DFT results

Crystal, Space group, Method, Remark, Result
TmMn6Fe6, No. 8, DFT (r2SCAN), 4f moments left out, largest atomic moment 3.62 μB; magnetisation 0.83 T; size of the spin polarisation at Fermi level 12 %
potassium aurate, No. 15, DFT (r2SCAN), -, net moment 0.0 μB/atom
LiMg2Co5Ge2, No. 166, DFT (r2SCAN), -, density 6.77 g/cm³; energy above competing phases 210 meV/atom; cohesive energy 3.60 eV/atom; states at Fermi level 0.45 per eV per atom
cubic SrHfO3, Pm-3m, DD-r2SCANH with spin-orbit coupling, -, excess of the least direct gap over the band gap by DD-r2SCANH 0.17 eV
YCuS2, No. 62, r2SCAN+D4, -, energy of formation -1.6 eV/atom
RuIrCu2Zn4, P4/mmm, DFT (r2SCAN), -, density 10.90 g/cm³; energy above competing phases 45 meV/atom; cohesive energy 3.51 eV/atom; states at Fermi level 0.30 per eV per atom
V7Ir9, No. 139, DFT (PBE), -, shear modulus 136.4 GPa; Young's modulus 353 GPa
TlAuSe3, No. 15, vdW-DF3-opt2, -, volume 27 Å³/atom